Simulation summary

formula  symmetry  functional  remark  result
NiFe  Pm3̄m  PBE  doubtful: the cell is unstable against strain in DFT  elastic constant C11 120.5 GPa; elastic constant C12 200.2 GPa; elastic constant C44 75.81 GPa
LiBiO₂  P4mm  MACE-MPA-0+D3(BJ) (machine-learned potential)  doubtful: the cell is unstable against strain in DFT  elastic constant C11 105.9 GPa; elastic constant C12 117.7 GPa; elastic constant C13 15.38 GPa; elastic constant C33 41.08 GPa; elastic constant C44 8.74 GPa